Simulation summary

When an O atom (bonded to 2 In and 2 Zn; 3.75 Å from the defect) at interstitial H (charge +1; as a hydroxyl; nearest metals In at 2.6 Å, In at 2.7 Å, In at 2.8 Å, Ga at 2.8 Å and Zn at 2.9 Å) in a-InGaZnO$_{4}$ (cooling rate 270 K/ps) is calculated with r²SCAN (remark: such values missed their lab check; a learned potential made the glass; includes a lasting rearrangement of the glass), the ¹⁷O quadrupole coupling constant (C_Q) is 4.12 MHz and the η (EFG) is 0.51.

When a free-standing 2.39 nm thick (0001) film of MoP [P$\bar{6}$m2, hexagonal] (15 atomic planes thick, molybdenum outermost on each side) is calculated with RPBE on rescaled r²SCAN geometries, the density of states at the Fermi level is 0.556 states/(eV atom).

We ran HSE06 on r²SCAN geometries on an O atom (bonded to 1 In and 3 Zn; 3.30 Å from the defect) at interstitial H (charge -1; as a hydroxyl; nearest metals Zn at 2.3 Å, Zn at 2.4 Å, Zn at 2.5 Å, Zn at 2.7 Å and Zn at 2.9 Å) in amorphous indium zinc oxide with an atomic In:Zn ratio of 1:3 (remark: such values missed their lab check; a learned potential made the glass; it may ionize in a larger cell; metals trap two of the electrons, and in HSE06 such forms are almost never as stable as charge +1; includes a lasting rearrangement of the glass) and found that its ¹⁷O quadrupole coupling constant (C_Q) is 2.92 MHz.

When Si2H6 adsorbed on bare Pt(111) (coverage 0.94 per nm², reacted: split into 2 × SiH (on Pt) and 4 × H (on Pt), 4 Si-H and 1 Si-Si bonds opened) is calculated with RPBE (remark: the same calculation in r2SCAN+rVV10 missed its lab check), the reaction energy for chemisorption from the gas, with reaction at the surface (negative = exothermic) is -4.44 eV.

We ran r²SCAN+rVV10 with PBEsol's Born charges and ε∞ on anatase TiO2 with 2 Ga for Ti and 1 O vacancy in 8 formula units (lowest arrangement found, stress-free, space group C2/m, the ideal anatase cell's axes a ≤ b, single domain at 0 K and fixed strain) (remark: this method missed its lab check; the anatase cell is probably only metastable) and found that its mean static dielectric constant ε$_{0}$ is 21.0, its static dielectric constant along a is 20.8, its static permittivity in the b direction is 24.3 and its static permittivity ε$_{c}$ is 18.1.

When the gas-phase dissociative ionization e⁻ + WF5(OiPr) → WF4(OiPr)⁺ + F + 2 e⁻ is calculated with ωB97M-V//ωB97X-D3(BJ) (remark: not checked against measurements), the minimum energy thermochemically required for the reaction at 0 K is 12.54 eV.

We ran LAK ΔSCF on r²SCAN geometries on a Ti atom (bonded to 5 N at 2.06 to 2.13 Å; 2.2 Å from the defect's centre; 2.1 Å into the electrode from the electrode's outer plane) at an N vacancy (4.2 Å into the electrode from the electrode's outer plane) in a stack of stack of HfO$_{2}$ (monoclinic, (010) orientation) between TiN(001) electrodes with its oxygen content raised by 3.7 atoms/nm² (remark: atoms' shifts narrowly missed their lab check; one small model of the interface) and found that its binding energy of the titanium 2p3/2 core level from the Fermi energy, calibrated using one experimental line is 454.72 eV and its E$_{B}$(Ti 2p) − mean E$_{B}$(Ti 2p, defect-free electrode interior) is -0.12 eV.

When a freestanding HfO$_{2}$ membrane with (100) faces and 6 cation layers, derived from the antipolar orthorhombic Pbca polymorph (indexing cell 10.0 × 5.2 × 5.0 Å, biaxial strain: +1.5%, adsorbates: none) is calculated with r²SCAN on r²SCAN+rVV10 geometries (remark: not checked against measurements; it may have no barrier to the lower form; only metastable), the surface energy σ (mean of both faces, relative to the equally strained crystal) is 2.02 J/m², the energy relative to the unstrained bulk monoclinic (P21/c) phase is 627.0 meV per cation and the magnitude of the vacuum-level step across the film is 0.00 eV.

We ran rev-vdW-DF2 on cyclo[C(CCH3)CCHCHCH] adsorbed on Al/Ni-terminated NiAl(110) and found that its shortest adsorbate-to-substrate C–Al bond distance is 1.95 Å, its shortest adsorbate-to-substrate C–Ni bond distance is 2.09 Å and its maximum C-C bond length within the adsorbate is 1.52 Å.

When Ti-site Mo in ordered PbZr$_{0.5}$Ti$_{0.5}$O$_{3}$ [R3m, rhombohedral] is calculated with HSE (remark: a charge may not be stable; less sure for a partly filled d or f shell; the carriers may be the host's own; the host's gap is unsure), the charge-state transition level (−1/−2) referenced to the VBM is 2.94 eV and the charge-state transition level (−1/−2) under the CBM is 0.99 eV.

We ran rev-vdW-DF2 with HSE06 band edges on Sb on C's site in 4H-SiC [P63mc] (on the 2b site with 4 Si neighbours at a mean 1.88 Å, with the pure elements as reservoirs) (remark: not converged with the cell's size; not checked against measurements) and found that its defect formation enthalpy with the Fermi energy at midgap is 6.98 eV and its equilibrium charge state for a mid-gap Fermi level is 1 e.

We ran r²SCAN+rVV10 on atomic Cl adsorbed on fluorinated anatase TiO2(001), with 4.7 terminal F per nm² (0.78 adsorbates per nm²) (remark: distant slab atoms move, so it may depend on the cell's size; the real surface's reconstruction is left out) and found that its distortion energy of the surface on adsorption is 0.84 eV, its ΔE$_{int}$ of the deformed adsorbate and slab is -1.56 eV, its non-local van der Waals contribution to the adsorption energy is -0.19 eV, its ΔZPE of adsorption is 0.03 eV and its ω$_{max}$ of the adsorbate (harmonic) is 386 cm-1.

We ran r²SCAN ΔSCF on r²SCAN+rVV10 geometries on a surface O atom (bonded to 5 Mg, and to O of the adsorbate; 0.1 Å below the adsorbate-free surface's top heavy atom) beside adsorbed atomic O on clean (100)-oriented MgO surface (adsorbate coverage of 0.71 per nm²) (remark: less sure, as electrons probably drifted into a level that the hole pulls down) and found that its O 1s XPS binding energy referred to the vacuum level of the surface before adsorption and calibrated to a single measured peak is 536.24 eV, its O 1s binding energy shift relative to the substrate peak is 2.37 eV and its final-state term of ΔE$_{B}$(O 1s) relative to the substrate peak is 0.17 eV.

When the reaction Mo(EtCp)* → Mo(cyclo[C(CHCH3)CHCHCHCH])* + H* on Mo(110) is calculated with harmonic transition-state theory on optB88-vdW//rev-vdW-DF2 (remark: the same calculation in rev-vdW-DF2 missed its lab check on barriers), the decadic logarithm of the forward rate coefficient in s⁻¹ at 200 °C is 10.3, the decadic logarithm of the forward rate coefficient in s⁻¹ at 300 °C is 10.7, the decadic logarithm of the forward rate coefficient in s⁻¹ at 400 °C is 11.1 and the base-10 logarithm of the per-site reverse rate constant in s⁻¹ at 300 °C and unit coverages is 5.5.

We ran r²SCAN on tetragonal (P42/nmc) ZrO2 with Ca on 3.12% of the cation sites and compensating vacancies on 1.56% of the O sites (clamped to the polar phase's (001) plane at -1% biaxial strain, in its own lowest orientation, one quasi-random Zr31CaO63 cell) (remark: the same calculation in r2SCAN+rVV10 missed its lab check) and found that its energy difference from the polar Pca2_1 film, E − E$_{film}$(Pca2_1) is 18.9 meV per formula unit.

When the recoil ejection of F from the surface of surface obtained by adding 7.1 F atoms per nm² to bare W(110) (outermost F atom with 2 F-W bonds to the surface, 5.525 eV recoil along the outward surface normal, 0.85 nm² cell, 0 K, single trajectory) is calculated with r²SCAN molecular dynamics, the m(F) within the atomic spheres at t = 7.43 fs is 0.00 μ_B, the m(F) within the atomic spheres at t = 16.1 fs is 0.00 μ_B, the m(F) within the atomic spheres at t = 24.9 fs is 0.00 μ_B, the m(F) within the atomic spheres at t = 37.89 fs is 0.37 μ_B, the m(F) within the atomic spheres at t = 53.38 fs is 0.45 μ_B and the m(F) within the atomic spheres at t = 67.61 fs is 0.51 μ_B.